CF2 adsorbed on α-cristobalite SiO2(101) with 4.9 Si-CH3 per nm² (coverage 0.61 per nm², reacted: CHF2 (with H from the surface, on C)) was studied in ωB97M-V//r²SCAN+rVV10 (remark: not checked against measurements; other products may be lower), where its energy of reactive adsorption from the gas phase, negative for exothermic adsorption equals -2.63 eV.
MeSO3H adsorbed on amorphous Al2O3 with 7.2 OH per nm² (coverage 0.90 per nm², reacted: split into CH3SO3 (on Al) and H (on O), 1 O-H bond opened) was studied in ωB97M-V//r²SCAN+rVV10 (remark: not checked against measurements; one small patch, and a learned potential made the glass; the surface is metastable, as it has a lower form; other products may be lower), where its energy of reactive adsorption from the gas phase, negative for exothermic adsorption equals -2.24 eV.
H2 precursor or reactant on an unpassivated β-Ga2O3(010) surface (coverage 0.73 per nm², reacted: split into H (on Ga) and H (on O), 1 H-H bond opened) was studied in ωB97M-V//r²SCAN+rVV10 (remark: the surface is metastable, as it has a lower form; other products may be lower), where its energy of reactive adsorption from the gas phase, negative for exothermic adsorption equals -1.11 eV.
Within RPBE, HBr(ads) on clean Co(0001) (coverage 1.19 per nm², reacted: split into Br (on Co) and H (on Co), 1 Br-H bond opened) (remark: the same calculation in r2SCAN+rVV10 missed its lab check; other products may be lower) is found to have an energy of reactive adsorption from the gas phase, negative for exothermic adsorption of -1.68 eV.
Within r²SCAN+rVV10, HCl adsorbed on the hydroxylated (-111) surface of monoclinic HfO2 carrying 2.3 terminal OH, 2.3 bridging OH and 2.3 H2O per nm² (coverage 0.76 per nm², reacted: split into Cl (on Hf) and H (on O), 1 Cl-H bond opened) (remark: not checked against measurements; other products may be lower) is found to have an energy of reactive adsorption from the gas phase, negative for exothermic adsorption of -1.73 eV.
3-hexyne adsorbed on amorphous Si3N4 with 4.3 NH2 and 4.3 NH per nm² (coverage 0.86 per nm², reacted: 1 of its C on 1 N, 1 of its C on 1 Si, inserted into a surface bond, and in the surface 1 Si-N bond opened) was studied in RPBE-D3//r²SCAN+rVV10 (remark: not checked against measurements; one small patch, and a learned potential made the glass; the surface is metastable, as it has a lower form; other products may be lower), where its energy of reactive adsorption from the gas phase, negative for exothermic adsorption equals -1.50 eV.
Within rev-vdW-DF2//r²SCAN+rVV10, trisilylamine adsorbed on bare Ge(100), with buckled dimers (p(2×2)) (coverage 0.78 per nm², reacted: split into Si3NH8 (on Ge) and H (on Ge), 1 Si-H bond opened) (remark: the same calculation in r2SCAN+rVV10 missed its lab check; other products may be lower) is found to have an energy of reactive adsorption from the gas phase, negative for exothermic adsorption of -1.57 eV.
HfCl4 adsorbed on bare Si(111), with adatoms and rest atoms (2×2) (coverage 0.65 per nm², reacted: split into HfCl3 (on Si) and Cl (on Si), 1 Hf-Cl bond opened) was studied in HSE06-D3//r²SCAN+rVV10 (remark: the same calculation in r2SCAN+rVV10 missed its lab check; other products may be lower), where its energy of reactive adsorption from the gas phase, negative for exothermic adsorption equals -1.93 eV.
acetic acid adsorbed on bare amorphous InGaZnO4 (coverage 0.86 per nm², reacted: split into C2H3O2 (on In and Zn) and H (on O), 1 O-H bond opened) was studied in rev-vdW-DF2//r²SCAN+rVV10 (remark: not checked against measurements; one small patch, and a learned potential made the glass; other products may be lower), where its energy of reactive adsorption from the gas phase, negative for exothermic adsorption equals -2.00 eV.
Within HSE06-D3//r²SCAN+rVV10, HBr adsorption on clean P4_2/mnm TiO2(110) (coverage 0.87 per nm², reacted: split into Br (on Ti) and H (on O), 1 Br-H bond opened) (remark: not checked against measurements; depends on the slab's thickness) is found to have an energy of reactive adsorption from the gas phase, negative for exothermic adsorption of -1.72 eV.
Within RPBE-D3//r²SCAN+rVV10, SiCl4 adsorbed on fluorinated bixbyite Y2O3(111) with 3.1 bridging F per nm² (coverage 0.52 per nm², reacted: split into SiCl3 (on O and Y) and Cl (on Y), 1 Si-Cl bond opened) (remark: not checked against measurements; other products may be lower) is found to have an energy of reactive adsorption from the gas phase, negative for exothermic adsorption of -2.65 eV.
Within vdW-DF2, N2O(ads) on clean Ta(110) (coverage 0.81 per nm², reacted: split into N2 (on Ta) and O (on Ta), 1 N-O bond opened) (remark: the same calculation in r2SCAN+rVV10 missed its lab check; other products may be lower) is found to have an energy of reactive adsorption from the gas phase, negative for exothermic adsorption of -7.06 eV.
Cl2/RuAl(110), clean surface (coverage 1.00 per nm², reacted: split into 2 × Cl (on Al and Ru), 1 Cl-Cl bond opened) was studied in vdW-DF2 (remark: the same calculation in r2SCAN+rVV10 missed its lab check), where its energy of reactive adsorption from the gas phase, negative for exothermic adsorption equals -4.09 eV.
ClF3 on Si0.5Ge0.5(100) with mixed Si–Ge dimers, OH on the Si end and H on the Ge end, on alternate sides of the row (coverage 0.82 per nm², reacted: split into Cl (on Si) and 3 × F (on Si), 3 Cl-F bonds opened) was studied in rev-vdW-DF2//r²SCAN+rVV10 (remark: not checked against measurements; one random arrangement of the alloy; other products may be lower), where its energy of reactive adsorption from the gas phase, negative for exothermic adsorption equals -10.62 eV.
adsorption of AlCl3 on fluorinated wurtzite ZnO(0001) carrying 5.6 bridging F per square nanometre (coverage 0.92 per nm², reacted: split into AlCl2 (on F and Zn) and Cl (on Zn), 1 Al-Cl bond opened) was studied in RPBE-D3//r²SCAN+rVV10 (remark: not checked against measurements; the slab has an unscreened polarization field; counts from the monomer, though the vapour can be largely dimers; other products may be lower), where its energy of reactive adsorption from the gas phase, negative for exothermic adsorption equals -3.63 eV.
Ti(OiPr)4 adsorbed on bare monoclinic ZrO2(-111) (coverage 0.56 per nm², reacted: split into TiC9H21O3 (on O and Zr) and C3H7O (on Zr), 1 Ti-O bond opened) was studied in HSE06-D3//r²SCAN+rVV10 (remark: not checked against measurements; other products may be lower), where its energy of reactive adsorption from the gas phase, negative for exothermic adsorption equals -4.14 eV.
HF adsorbed on bare ZrN(100) (coverage 0.73 per nm², reacted: split into F (on Zr) and H (on Zr), 1 F-H bond opened) was studied in r²SCAN+rVV10 (remark: this method missed its lab check; the program warned about an electronic state), where its energy of reactive adsorption from the gas phase, negative for exothermic adsorption equals -2.76 eV.
Within r²SCAN+rVV10, SiH2Cl2(ads) on clean Ir(111) (coverage 0.98 per nm², reacted: split into SiCl2 (on Ir) and 2 × H (on Ir), 2 Si-H bonds opened) (remark: this method missed its lab check) is found to have an energy of reactive adsorption from the gas phase, negative for exothermic adsorption of -3.19 eV.
HBr on unpassivated hexagonal La2O3(0001) (coverage 0.83 per nm², reacted: split into Br (on La) and H (on O), 1 Br-H bond opened) was studied in HSE06-D3//r²SCAN+rVV10 (remark: not checked against measurements; other products may be lower), where its energy of reactive adsorption from the gas phase, negative for exothermic adsorption equals -2.33 eV.
TiBr4(ads) on clean Mo(110) (coverage 0.89 per nm², reacted: split into TiBr2 (on Mo) and 2 × Br (on Mo), 2 Br-Ti bonds opened) was studied in r²SCAN+rVV10 (remark: this method missed its lab check; other products may be lower), where its energy of reactive adsorption from the gas phase, negative for exothermic adsorption equals -4.87 eV.
trimethylchlorosilane adsorbed on clean TiN(100) (coverage 0.86 per nm², reacted: split into SiC3H9 (on N and Ti) and Cl (on Ti), 1 Si-Cl bond opened) was studied in vdW-DF2 (remark: the same calculation in r2SCAN+rVV10 missed its lab check; other products may be lower), where its energy of reactive adsorption from the gas phase, negative for exothermic adsorption equals -0.92 eV.
Si2Cl6(ads) on clean Rh(111) (coverage 1.01 per nm², reacted: split into 2 × SiCl2 (on Rh) and 2 × Cl (on Rh), 1 Si-Si and 2 Si-Cl bonds opened) was studied in r²SCAN+rVV10 (remark: this method missed its lab check; other products may be lower), where its energy of reactive adsorption from the gas phase, negative for exothermic adsorption equals -5.78 eV.
F2 adsorbed on bare NiAl(110) (coverage 1.08 per nm², reacted: split into 2 × F (on Al), 1 F-F bond opened) was studied in RPBE (remark: the same calculation in r2SCAN+rVV10 missed its lab check), where its energy of reactive adsorption from the gas phase, negative for exothermic adsorption equals -6.82 eV.
Within vdW-DF2, thiophene adsorbed on bare W(110) (coverage 0.88 per nm², reacted: split into C4H4 (on W) and S (on W), 2 S-C bonds opened) (remark: the same calculation in r2SCAN+rVV10 missed its lab check; other products may be lower) is found to have an energy of reactive adsorption from the gas phase, negative for exothermic adsorption of -3.87 eV.